When W4Fe2Ge (Pnma) is calculated with r2SCAN meta-GGA, the largest atomic moment is 2.61 μB, the magnetisation is 0.00 T, the size of the spin polarisation at Fermi level is 0.00 % and the lead of parallel spins over the best other order is -17 meV per magnetic atom.
When monoclinic Fe1 N2 Y1 (#12) is calculated with r2SCAN meta-GGA, the largest atomic moment is 3.08 μB, the magnetisation is 0.00 T and the lead of parallel spins over the best other order is -377.5 meV per magnetic atom.
We ran r²SCAN+rVV10 on monoclinic La2 Te4 V1 (#11) and found that its largest atomic moment is 2.61 μB, its magnetisation is 0.00 T and its lead of parallel spins over the best other order is -29 meV per magnetic atom.
When triclinic Mg1 Ru1 (#1) is calculated with r2SCAN meta-GGA (remark: the magnetic order is undecided), the largest atomic moment is 0.37 μB, the magnetisation is 0.00 T, the size of the spin polarisation at Fermi level is 0.00 % and the lead of parallel spins over the best other order is -1 meV per magnetic atom.
We ran r2SCAN meta-GGA on hexagonal Cr3 S8 V1 (#194) and found that its largest atomic moment is 1.82 μB and its magnetisation is 0.00 T.
When C1b MnCoSb is calculated with r2SCAN meta-GGA, the largest atomic moment is 3.68 μB, the magnetisation is 0.73 T, the size of the spin polarisation at Fermi level is 68 % and the lead of parallel spins over the best other order is 9 meV per magnetic atom. As measured, it has a saturation moment per atom of 1.33 μB (C1b).
We ran r²SCAN+U on orthorhombic Ge1 O3 Ti2 (#44) and found that its largest atomic moment is 0.67 μB, its magnetisation is 0.00 T and its size of the spin polarisation at Fermi level is 0.00 %.
When triclinic Bi1 Ge1 Nb1 Se6 (#1) is calculated with r²SCAN+rVV10, the largest atomic moment is 0.51 μB, the magnetisation is 0.00 T and the lead of parallel spins over the best other order is -9 meV per magnetic atom.
We ran r2SCAN meta-GGA on orthorhombic B7 Fe2 (#55) (remark: the magnetic order is undecided) and found that its largest atomic moment is 1.25 μB, its magnetisation is 0.00 T, its size of the spin polarisation at Fermi level is 0.00 % and its lead of parallel spins over the best other order is -27 meV per magnetic atom.
When monoclinic ordered MnGa0.5Al0.5As2O8 (#5) is calculated with HSE06 hybrid DFT (remark: the magnetic order is undecided), the largest atomic moment is 3.20 μB, the magnetisation is 0.25 T and the lead of parallel spins over the best other order is 0.0 meV per magnetic atom.
When CrNi2Ga2 (Cmcm) is calculated with r2SCAN meta-GGA, the largest atomic moment is 2.86 μB, the magnetisation is 0.00 T, the size of the spin polarisation at Fermi level is 0.00 % and the lead of parallel spins over the best other order is -472 meV per magnetic atom.
We ran r2SCAN meta-GGA on cubic Ga1 Li2 Mn1 (#216) and found that its largest atomic moment is 4.07 μB, its magnetisation is 0.78 T, its size of the spin polarisation at Fermi level is 88 % and its lead of parallel spins over the best other order is 50.6 meV per magnetic atom.
We ran r2SCAN meta-GGA on loellingite FeAs2 and found that its largest atomic moment is 0.82 μB, its magnetisation is 0.00 T, its size of the spin polarisation at Fermi level is 0.00 % and its lead of parallel spins over the best other order is -95.6 meV per magnetic atom.
We ran r2SCAN meta-GGA on triclinic Co7 Fe6 Ni10 O40 Si7 (#1) (remark: the magnetic order is undecided) and found that its largest atomic moment is 3.76 μB, its magnetisation is 0.29 T and its lead of parallel spins over the best other order is -111 meV per magnetic atom.
When Y2Mn3P4 (Cmc21) is calculated with r²SCAN+rVV10, the largest atomic moment is 3.90 μB, the magnetisation is 0.00 T, the size of the spin polarisation at Fermi level is 0.00 % and the lead of parallel spins over the best other order is -260.5 meV per magnetic atom.
When orthorhombic C5 Co2 Ni1 Ti5 (#51) is calculated with DFT (PBEsol) (remark: the magnetic order is undecided), the largest atomic moment is 1.32 μB, the magnetisation is 0.32 T, the size of the spin polarisation at Fermi level is 55 % and the lead of parallel spins over the best other order is 1 meV per magnetic atom.
We ran r2SCAN meta-GGA on tetragonal Al1 Co1 Mn2 (#136) and found that its largest atomic moment is 3.47 μB, its magnetisation is 0.00 T, its size of the spin polarisation at Fermi level is 0.00 % and its lead of parallel spins over the best other order is -160 meV per magnetic atom. Measurements on Al1 Co1 Mn2 (inverse Heusler, F-43m) find a saturation moment per atom of 0.5 μB.
We ran r2SCAN meta-GGA on trigonal Ca3 O2 (#147) (remark: the magnetic order is undecided) and found that its largest atomic moment is 0.07 μB, its magnetisation is 0.02 T and its size of the spin polarisation at Fermi level is 10 %.
When cubic Al3 O24 Ru4 Sc1 Sr8 (#221) is calculated with r²SCAN+U, the largest atomic moment is 1.57 μB, the magnetisation is 0.00 T and the lead of parallel spins over the best other order is -60 meV per magnetic atom.
We ran r2SCAN meta-GGA on orthorhombic Ca2 P1 Y1 (#62) and found that its largest atomic moment is 0.32 μB, its magnetisation is 0.00 T, its size of the spin polarisation at Fermi level is 0.00 % and its lead of parallel spins over the best other order is -52 meV per magnetic atom.
We ran r²SCAN+U on CrVO4 (Pmn21) and found that its largest atomic moment is 2.35 μB, its magnetisation is 0.59 T and its lead of parallel spins over the best other order is 5.7 meV per magnetic atom. In the lab, CrVO4 (CrVO4 type, Cmcm) shows an ordered moment of 2.1 μB (for Cr, neutron diffraction).
When trigonal Al1 Nb2 Sc1 Te6 (#156) is calculated with r²SCAN+rVV10, the largest atomic moment is 0.36 μB, the magnetisation is 0.01 T, the size of the spin polarisation at Fermi level is 69 % and the lead of parallel spins over the best other order is 32 meV per magnetic atom.
We ran r2SCAN meta-GGA on triclinic Nb2 O9 V4 (#1) and found that its largest atomic moment is 1.82 μB, its magnetisation is 0.00 T and its lead of parallel spins over the best other order is -225 meV per magnetic atom.
When tetragonal Cu2 O4 Sc1 (#88) is calculated with r2SCAN meta-GGA, the largest atomic moment is 0.56 μB and the magnetisation is 0.00 T.